Simulation summary

Within r2SCAN+U+rVV10, CsTlMoBr6 (space group No. 163) is found to have a computed band gap Eg of 0.58 eV. PdPtGe (space group No. 216) was studied in HSE06, where its computed band gap Eg equals 0.00 eV. Within HSE06, La2Si3O9 (space group No. 12) is found to have a computed band gap Eg of 6.39 eV. Rh2Pt (space group No. 62) was studied in HSE06, where its computed band gap Eg equals 0.00 eV. Within HSE06, IrSbXeF12 (space group No. 9) is found to have a computed band gap Eg of 2.28 eV. Within HSE06, ordered MgTe0.25Se0.75 (space group No. 160) is found to have a computed band gap Eg of 2.46 eV. Within HSE06, VAuGa (space group C2/m) is found to have a computed band gap Eg of 0.00 eV. Within HSE06, Na3Ce2SmS6 (space group No. 12) (remark: 4f levels left out) is found to have a computed band gap Eg of 2.86 eV.